Simulation summary

PbFCl-type NdSeF, (101) slab, outermost layer Se, subsurface F
functional: DFT (r2SCAN)
specific surface energy: 0.93 J m⁻²

Ba3AlO (Pm-3m), (110) surface, ending in half a plane of Ba over BaAlO
functional: r2SCAN+rVV10
specific surface energy: 0.56 J m⁻²

CrVO4-type TiPO4 (Cmcm), (010) surface, ending in P over 2 O and 2 O
functional: r2SCAN+U
specific surface energy: 1.45 J m⁻²

MoP₄ (C2/c, No. 15), (110) slab, outermost layer a half layer of P, subsurface P
functional: DFT (r2SCAN)
specific surface energy: 1.34 J m⁻²

Cu₂Cr₃GeS₈ (R3̄m, No. 166), (0001) slab, outermost layer a half layer of Ge, subsurface Cu
functional: DFT (r2SCAN)
specific surface energy: 0.67 J m⁻²

C₆H₁₂Ga₄O₁₈P₆ (P1̄, No. 2), (011) slab, outermost layer a half layer of O, subsurface O, P, H, GaHO, a half layer of O and C
functional: r2SCAN+rVV10
specific surface energy: 0.94 J m⁻²

La₃BiO₃ (C2/m, No. 12), (100) slab, outermost layer O, subsurface La₂Bi
functional: DFT (r2SCAN)
specific surface energy: 0.61 J m⁻²

L21 Ni₂ZrGa, (111) slab, outermost layer a half layer of Ga, subsurface Ni
functional: DFT (r2SCAN)
specific surface energy: 1.97 J m⁻²

Y3CoO6 (Cmc21), (110) surface, ending in O over Y
functional: r2SCAN+U
specific surface energy: 1.08 J m⁻²

CaV₃O₈ (C2/m, No. 12), (001) slab, outermost layer a half layer of Ca, subsurface O
functional: r2SCAN+U
specific surface energy: 0.69 J m⁻²

CaCr₂P₂ (I4/mmm, No. 139), (103) slab, outermost layer Cr, subsurface P
functional: DFT (r2SCAN)
specific surface energy: 0.91 J m⁻²

LiCaMgSiN₃ (C2/m, No. 12), (110) slab, outermost layer N, subsurface LiCa
functional: DFT (r2SCAN)
specific surface energy: 1.40 J m⁻²

La₂Y₃Si₄ (P2₁/c, No. 14), (010) slab, outermost layer LaY, subsurface Si
functional: DFT (r2SCAN)
specific surface energy: 1.25 J m⁻²

BaPtAs (P213), (210) surface, ending in Pt over Pt and BaAs
functional: r2SCAN+rVV10
specific surface energy: 0.81 J m⁻²

SrRh2 (Fd-3m), (100) surface, ending in half a plane of Rh over Sr
functional: DFT (r2SCAN)
specific surface energy: 1.34 J m⁻²

iridarsenite (IrAs2) (P21/c), (100) surface, ending in As over Ir
functional: DFT (r2SCAN)
specific surface energy: 1.22 J m⁻²

MnCo₂ (Cmcm, No. 63), (001) slab, outermost layer MnCo₂, subsurface MnCo₂
functional: DFT (r2SCAN)
specific surface energy: 2.35 J m⁻²

SnB₄O₇ (Pmn2₁, No. 31), (110) slab, outermost layer O, subsurface Sn
functional: DFT (r2SCAN)
specific surface energy: 0.75 J m⁻²

HfO2 (Pca21), (210) surface, ending in HfO over HfO and O
functional: DFT (r2SCAN)
specific surface energy: 1.58 J m⁻²

GeF₂ (P2₁2₁2₁, No. 19), (001) slab, outermost layer F, subsurface Ge
functional: r2SCAN+rVV10
specific surface energy: 0.28 J m⁻²

ScGa2 (Imma), (001) surface, ending in Sc over 2 Ga
functional: DFT (r2SCAN)
specific surface energy: 1.19 J m⁻²

rock-salt ZrN (Fm-3m), (110) surface, ending in half a plane of ZrN over ZrN
functional: DFT (r2SCAN)
specific surface energy: 2.27 J m⁻²

Chevrel phase HoMo₆Se₈, (011̄2) slab, outermost layer Se, subsurface Se and Mo
functional: DFT (r2SCAN)
specific surface energy: 0.58 J m⁻²

Cs₃NaPt₂(CN)₈·3H₂O (C2/c, No. 15), (010) slab, outermost layer Cs (out of CsH₂), subsurface Pt₂C₈N₆, 2 N, 2 H (out of CsH₂) and 4 H
functional: r2SCAN+rVV10
specific surface energy: 0.24 J m⁻²

Ti₈Al₄CO₃ (P3̄m1, No. 164), (0001) slab, outermost layer a half layer of O, subsurface Ti, Al, Ti, O, Ti, Al and Ti
functional: DFT (r2SCAN)
specific surface energy: 1.84 J m⁻²

Mg₂VN₃ (C2/c, No. 15), (111) slab, outermost layer N, subsurface Mg₂VN₂
functional: DFT (r2SCAN)
specific surface energy: 1.49 J m⁻²

NaS₂ (I4̄2d, No. 122), (001) slab, outermost layer 2 S, subsurface Na, 2 S and 2 Na
functional: DFT (r2SCAN)
specific surface energy: 0.29 J m⁻²

Y₂B₅ (P2₁/c, No. 14), (111) slab, outermost layer 2 B, subsurface 3 Y
functional: DFT (r2SCAN)
specific surface energy: 1.60 J m⁻²

CaSb₂ (P2₁/m, No. 11), (102̄) slab, outermost layer Sb, subsurface Sb and Ca
functional: r2SCAN+rVV10
specific surface energy: 0.51 J m⁻²

Sr₂GeF₈ (C2/m, No. 12), (201̄) slab, outermost layer F, subsurface F and Sr
functional: DFT (r2SCAN)
specific surface energy: 0.44 J m⁻²

Ca₂AuSi₂ (C2/m, No. 12), (010) slab, outermost layer Ca₂AuSi₂, subsurface Ca₂AuSi₂
functional: DFT (r2SCAN)
specific surface energy: 1.13 J m⁻²

face-centered cubic Co, (110) slab, outermost layer Co, subsurface Co
functional: DFT (r2SCAN)
specific surface energy: 2.75 J m⁻²
lab value: Co (Fm-3m): mean surface energy 2.282 J/m² (high temperature, near melting point)